When CoCa2 [I4/mmm, #139] is calculated with DFT (r2SCAN), the size of the Co NMR quadrupolar coupling C_Q is 53.0 MHz and the maximum cobalt nuclear quadrupole resonance (NQR) frequency is 11.4 MHz.
When Ti2Hf3Ge3 [P6_3/mcm, #193] is calculated with DFT (r2SCAN), the size of the Ti NMR quadrupolar coupling C_Q is 6.36 MHz, the maximum titanium nuclear quadrupole resonance (NQR) frequency is 1.36 MHz, the V_zz at the Ge nucleus is 7.40 ×10²¹ V/m², the asymmetry parameter of the electric field gradient at Ge is 0.20, the size of the Ge NMR quadrupolar coupling C_Q is 35.1 MHz and the maximum germanium nuclear quadrupole resonance (NQR) frequency is 5.82 MHz.
We ran r2SCAN+rVV10 on ThSc2Na2Te6 [C2/m, #12] and found that its size of the Sc NMR quadrupolar coupling C_Q is 2.08 MHz, its maximum scandium nuclear quadrupole resonance (NQR) frequency is 0.426 MHz, its V_zz at the Th nucleus is 3.57 ×10²¹ V/m², its asymmetry parameter of the electric field gradient at Th is 0.71, its size of the Th NMR quadrupolar coupling C_Q is 268 MHz and its maximum thorium nuclear quadrupole resonance (NQR) frequency is 74.5 MHz.
When C13H10BrN3O [P-1, #2] is calculated with r2SCAN+rVV10, the size of the Br NMR quadrupolar coupling C_Q is 568 MHz and the maximum bromine nuclear quadrupole resonance (NQR) frequency is 284 MHz.
When MoMgCa2N4 [Pmn2_1, #31] is calculated with DFT (r2SCAN), the size of the Mg NMR quadrupolar coupling C_Q is 2.80 MHz, the maximum magnesium nuclear quadrupole resonance (NQR) frequency is 0.754 MHz, the V_zz at the Mo nucleus is 7.89 ×10²¹ V/m², the asymmetry parameter of the electric field gradient at Mo is 0.56, the size of the Mo NMR quadrupolar coupling C_Q is 4.20 MHz and the maximum molybdenum nuclear quadrupole resonance (NQR) frequency is 1.19 MHz.
When Au14SbAs [Amm2, #38] is calculated with DFT (r2SCAN), the size of the As NMR quadrupolar coupling C_Q is 43.4 MHz and the maximum arsenic nuclear quadrupole resonance (NQR) frequency is 22.0 MHz.
When InNi4Mg3 [P4/mmm, #123] is calculated with DFT (r2SCAN), the size of the In NMR quadrupolar coupling C_Q is 10.9 MHz and the maximum indium nuclear quadrupole resonance (NQR) frequency is 1.82 MHz.
When CoBrF [C2/m, #12] is calculated with r2SCAN+U+rVV10, the size of the Br NMR quadrupolar coupling C_Q is 40.3 MHz, the maximum bromine nuclear quadrupole resonance (NQR) frequency is 21.1 MHz, the V_zz at the F nucleus is -5.58 ×10²¹ V/m² and the asymmetry parameter of the electric field gradient at F is 0.28.
When Ni3NaK4F12 [Im-3m, #229] is calculated with r2SCAN+U, the size of the Na NMR quadrupolar coupling C_Q is 0.721 MHz, the maximum sodium nuclear quadrupole resonance (NQR) frequency is 0.361 MHz, the V_zz at the Ni nucleus is -5.71 ×10²¹ V/m², the asymmetry parameter of the electric field gradient at Ni is 0.00, the size of the Ni NMR quadrupolar coupling C_Q is 22.4 MHz and the maximum nickel nuclear quadrupole resonance (NQR) frequency is 11.2 MHz.
When TaLa6O12 [R-3, #148] is calculated with DFT (r2SCAN), the size of the Ta NMR quadrupolar coupling C_Q is 1664 MHz and the maximum tantalum nuclear quadrupole resonance (NQR) frequency is 357 MHz.
When Zn2LiF5 [Cmcm, #63] is calculated with DFT (r2SCAN), the size of the Zn NMR quadrupolar coupling C_Q is 4.53 MHz and the maximum zinc nuclear quadrupole resonance (NQR) frequency is 1.28 MHz.
When NiTi2As [P2_1/m, #11] is calculated with DFT (r2SCAN), the size of the As NMR quadrupolar coupling C_Q is 10.4 MHz and the maximum arsenic nuclear quadrupole resonance (NQR) frequency is 5.30 MHz.
When CsTiPo2 [C2/c] is calculated with r2SCAN+rVV10, the size of the Ti NMR quadrupolar coupling C_Q is 18.0 MHz, the maximum titanium nuclear quadrupole resonance (NQR) frequency is 3.86 MHz, the V_zz at the Po nucleus is 11.1 ×10²¹ V/m² and the asymmetry parameter of the electric field gradient at Po is 0.30.
When AuInS2 [R-3m] is calculated with DFT (r2SCAN), the size of the S NMR quadrupolar coupling C_Q is 7.14 MHz and the maximum sulfur nuclear quadrupole resonance (NQR) frequency is 3.57 MHz.
We ran DFT (r2SCAN) on InRuSc3 [Fmmm, #69] and found that its size of the In NMR quadrupolar coupling C_Q is 38.3 MHz and its maximum indium nuclear quadrupole resonance (NQR) frequency is 6.09 MHz.
When Cu2SbAs [Amm2, #38] is calculated with DFT (r2SCAN), the size of the As NMR quadrupolar coupling C_Q is 124 MHz and the maximum arsenic nuclear quadrupole resonance (NQR) frequency is 61.8 MHz.